First-principles data

[optB88-vdW] SnTa2Si3C6 in P1, no. 1: average DOS within approximately ±0.4 eV of the Fermi level = 0.272 states/eV per atom
[PBEsol+SOC] Ru2Ir9Co in P4/mmm, -2.4% biaxial strain in the (001) plane: average DOS within approximately ±0.4 eV of the Fermi level = 0.964 states/eV per atom, highest atom-resolved orbital moment mL in absolute value = 0.018 μ_B
[LDA] MoTaN2 in Pmm2, no. 25, 17% unlike-species pairs, Pmm2 ordering: average DOS within approximately ±0.4 eV of the Fermi level = 0.355 states/eV per atom
[r2SCAN+rVV10] C4N5S3 in P-1, no. 2: average DOS within approximately ±0.4 eV of the Fermi level = 0.177 states/eV per atom
[HSE03] CrZr2HfC4 in P-1, no. 2, P-1-type ordering: average DOS within approximately ±0.4 eV of the Fermi level = 0.213 states/eV per atom, spin polarization ratio near the Fermi energy = 52.12 %, maximum site-projected spin moment = 2.453 μ_B
[r2SCAN] Ga6Cr6Mn in Immm, no. 71 (remark: doubtful): average DOS within approximately ±0.4 eV of the Fermi level = 0.578 states/eV per atom, spin polarization ratio near the Fermi energy = 15.79 %
[HSE06] Ni3Pd3GeSi5 in P4mm, no. 99: average DOS within approximately ±0.4 eV of the Fermi level = 0.225 states/eV per atom
[PBEsol] In9Ir2Sr in P6/mmm, no. 191, (11-20) in-plane biaxial strain of +1.2%: average DOS within approximately ±0.4 eV of the Fermi level = 0.316 states/eV per atom, ΔE vs. the undeformed cell = 1.938 meV per atom, direction-averaged in-plane stress σip (positive for tension) = 1.113 GPa
[HSE06] Al12Y in Fm-3m, no. 225: average DOS within approximately ±0.4 eV of the Fermi level = 0.156 states/eV per atom
[rVV10] CmPd3 in Pm-3m, +3% uniaxial strain along [110], other dimensions held: average DOS within approximately ±0.4 eV of the Fermi level = 0.540 states/eV per atom, maximum site-projected spin moment = 6.641 μ_B
[r2SCAN+SOC] Ni4RuCo3Si4 in P-1, no. 2, (100) plane strained biaxially by +2%, remaining dimensions unchanged: average DOS within approximately ±0.4 eV of the Fermi level = 0.806 states/eV per atom
[WC] Ge3Sn8C in P3m1, no. 156: average DOS within approximately ±0.4 eV of the Fermi level = 0.183 states/eV per atom
[PBEsol] Ru3FeCa2Si2P2 in Cm, no. 8: average DOS within approximately ±0.4 eV of the Fermi level = 0.528 states/eV per atom, E − E(C2 ordering) = -2.001 meV per atom
[r2SCAN+rVV10] ZrTa4CrB6 in P2/m, no. 10: average DOS within approximately ±0.4 eV of the Fermi level = 0.263 states/eV per atom
[LDA] La2MnPt3As4 in P-4m2, no spin: average DOS within approximately ±0.4 eV of the Fermi level = 0.706 states/eV per atom
[r2SCAN] Ru4FeAl3 in P4/mmm, -0.75% uniaxial strain along [001]: average DOS within approximately ±0.4 eV of the Fermi level = 0.624 states/eV per atom, maximum site-projected spin moment = 2.815 μ_B, ΔE vs. the undeformed cell = 0.801 meV per atom, σ (uniaxial, tension positive) = -2.108 GPa